Calculated properties

With ωB97M-V//r²SCAN+rVV10, we obtain for the reaction O-[C5H10F3Si]* + MoO2Cl2 → O-MoOCl2(O[C5H10F3Si])* at a full inhibitor layer of (dimethylamino)dimethyl(3,3,3-trifluoropropyl)silane (bound by SiMe2(C2H4CF3)(NMe2) + H* → SiC5H10F3* + C2H7N; 2.1 per nm²), less one molecule per cell, on amorphous SiO2 with 4.1 OH/nm² (1.45 nm² cell) (remark: not checked against measurements; one patch of a glass that a learned potential made; the slab has a lower form) a transition-state energy (relative to the separated reactants) of 0.92 eV, an activation barrier (from the adsorbed state) of 1.71 eV and a reaction energy (from the separated reactants to the adsorbed products) of -0.52 eV. Calculations on the reaction O-H* + HfCl4 → O-HfCl3* + HCl at a full inhibitor layer of butyl(dimethylamino)dimethylsilane (bound by SiMe2(nBu)(NMe2) + H* → SiC6H15* + C2H7N; 2.5 per nm²) on amorphous HfO2 with 6.7 OH/nm² (1.19 nm² cell) with optB88-vdW//r²SCAN+rVV10 (remark: not checked against measurements; one patch of a glass that a learned potential made; the top may be a constrained point on the way into the layer) yield a transition-state energy (relative to the separated reactants) of 1.17 eV and a shift of the transition-state energy by the inhibitor (inhibited less uninhibited surface, each at its best site) of 2.66 eV. With optB88-vdW//r²SCAN+rVV10, we obtain for the reaction [C6H6N]* + MoO2Cl2 → Cl* + [C6H6N]MoO2Cl at a full inhibitor layer of aniline (bound by aniline → C6H6N* + ½ H2; 3.7 per nm²) on bare (110) face of copper (1.08 nm² cell) (remark: not checked against measurements; from a constrained structure, not a true saddle; the top may be a constrained point on the way into the layer) a transition-state energy (relative to the separated reactants) of -0.15 eV. With r²SCAN+rVV10, we obtain for the reaction [C3H3N2]* + Ru(tmm)(CO)3 → [C3H3N2]Ru(tmm)(CO)2* + CO (Ru(tmm)(CO)3 = tricarbonyl(trimethylenemethane)ruthenium) at a full inhibitor layer of imidazole (bound by imidazole → C3H3N2* + ½ H2; 3.9 per nm²) on bare TiN(100) (1.78 nm² cell) (remark: not checked against measurements; a higher saddle may lie on the way; from a constrained structure, not a true saddle; its electronic state is in doubt; other bonds change too; the top may be a constrained point on the way into the layer) a transition-state energy (relative to the separated reactants) of 0.96 eV. Calculations on the reaction SiH2(NEt2)2 → SiH2(NEt2)* + NEt2* (SiH2(NEt2)2 = bis(diethylamino)silane) at a full inhibitor layer of aniline (bound by aniline → C6H6N* + ½ H2; 2.7 per nm²) on bare (110) face of tungsten (1.48 nm² cell) with optB88-vdW//r²SCAN+rVV10 (remark: not checked against measurements; the inhibitors move aside, over an unknown barrier) yield a transition-state energy (relative to the separated reactants) of 1.85 eV, an activation barrier (from the adsorbed state) of 2.88 eV, a shift of the transition-state energy by the inhibitor (inhibited less uninhibited surface, each at its best site) of 4.87 eV and a reaction energy (from the separated reactants to the adsorbed products) of 1.28 eV. With optB88-vdW//r²SCAN+rVV10, we obtain for the reaction MoO2Cl2 → MoO2Cl* + Cl* at a full inhibitor layer of butanethiol (bound by BuSH → C4H9S* + ½ H2; 5.7 per nm²) on Ru(0001), with a quarter layer of O in hcp hollows (2×2) (1.76 nm² cell) (remark: not checked against measurements; from a constrained structure, not a true saddle; the inhibitors move aside, over an unknown barrier; the top may be a constrained point on the way into the layer) a transition-state energy (relative to the separated reactants) of 1.22 eV.